Within PBE, GeSi3O8 (C2) (+1.6% uniaxial strain along [010], other dimensions held) is found to have a calculated lowest direct band-gap energy E$_{dir}$ of 4.887 eV. Within PBEsol, tetragonal Ti-Nb-Ru compound TiNb$_{4}$Ru$_{5}$ (P4/mmm) (applied [001]–[100] shear of +1.8%) is found to have a calculated E$_{gap}$ of 0.00 eV. Within PBE+D3(BJ), trigonal indium gallium selenide (InGa$_{3}$Se$_{4}$) (P3m1) is found to have a volumetric mass density of 5.168 g/cm3, an average nearest-neighbor distance of 2.513 Å, a cell length a of 3.829 Å, a c-axis lattice parameter of 16.19 Å and an average distance from the Se site to its 3 nearest neighbors of 2.524 Å. orthorhombic rubidium lithium tantalum oxide (RbLiTa$_{2}$O$_{6}$) (Amm2) (biaxially strained by -1% in the (001) plane) was studied in revPBE, where its average electron effective mass equals 0.54 m_0. tetragonal In$_{3}$PAs$_{2}$ (I$\bar{4}$m2) was studied in PBE (remark: doubtful), where its arithmetic mean of the Voigt and Reuss shear moduli equals 24.75 GPa, its Young's modulus (Voigt–Reuss–Hill average) equals 64.03 GPa, its C11 equals 89.65 GPa, its C12 equals 25.47 GPa, its C13 equals 40.46 GPa and its C33 equals 73.55 GPa. Within rev-vdW-DF2, MoWS2Se2 (P3m1) (remark: doubtful: it includes the strain energy of another functional's geometry) is found to have a formation enthalpy of -0.80 eV atom⁻¹. KErH2 (P-3m1) was studied in PBE, where its density of states N(E) averaged over approximately E$_{F}$ ± 0.2 eV equals 3.260 states/eV per atom, its average v$_{F}$ equals 0.518 10⁵ m/s, its spin polarization near E$_{F}$ equals -80.86 % and its largest on-site spin moment equals 2.383 μB. rhombohedral lanthanum lutetium aluminum oxide (LaLuAl$_{2}$O$_{6}$) (R32) ((0001) biaxial strain, ε$_{∥}$ = +2.4%, ε$_{⊥}$ = 0) was studied in r2SCAN (remark: doubtful), where its E$_{strain}$ equals 18.57 meV/atom.